First-principles data

[HSE] rhombohedral Ba2SrTeO6 (01-12) surface [R-3], outermost layer 2 O, subsurface SrTe, from the bulk band edges: electron affinity (EA) = 0.65 eV
[r²SCAN+rVV10] TlAlI4 [P21/c], (001) surface, ending in I over I and TlAl, from the bulk band edges: electron affinity (EA) = 2.99 eV
[r²SCAN+U] monoclinic FeP3O11 (0 1 0) surface [C2/c], outermost layer O (out of PO3), subsurface 2 O, 2 O (out of PO3), 2 P, half a plane of O, 2 O, PO (out of PO3), 2 O, 2 Fe, 2 O, 2 O, PO2 (out of PO3) and 2 P, from the bulk band edges: electron affinity (EA) = 7.27 eV
[HSE] BiF3 [P-3c1], (10-11) surface, ending in F over half a plane of F, half a plane of F and Bi, from the bulk band edges: electron affinity (EA) = 2.39 eV
[r²SCAN] triclinic PtSi3P2 (2 0 -3) surface [P1], outermost layer 0.5 Si (out of PtSi2P), subsurface SiP, from the bulk band edges: electron affinity (EA) = 4.45 eV
[HSE] triclinic Ni(N2H5)2(SO4)2 (0 0 1) surface [P-1], outermost layer H, subsurface H and 2 O, from the bulk band edges: electron affinity (EA) = 1.41 eV
[r²SCAN] hexagonal Er(OH)3 (11-20) surface [P63/m], outermost layer 2 H, subsurface O and O, from the bulk band edges (remark: 4f levels left out): electron affinity (EA) = 1.40 eV
[r²SCAN+U] triclinic BiMnVO5 (1 1 3) surface [P-1], outermost layer Bi0.5O (out of BiMnVO5), subsurface half a plane of BiMnVO5, Bi0.5MnVO4 (out of BiMnVO5) and BiMnVO5, from the bulk band edges: electron affinity (EA) = 3.52 eV
[HSE] rhombohedral Rb4CaBr6 (10-11) surface [R-3c], outermost layer Rb, subsurface Br, from the bulk band edges: electron affinity (EA) = 1.23 eV
[r²SCAN+rVV10] olivine-type Ca2GeS4 (1 0 0) surface, outermost layer Ca, subsurface 2 S, from the bulk band edges: electron affinity (EA) = 3.92 eV
[HSE] NaCl-type TmN (2 1 0) surface, outermost layer TmN, subsurface TmN, from the bulk band edges (remark: 4f levels left out): electron affinity (EA) = 2.82 eV
[r²SCAN] La4Zr3O12 [P-1], (010) surface, ending in O over ZrO, from the bulk band edges: electron affinity (EA) = 1.96 eV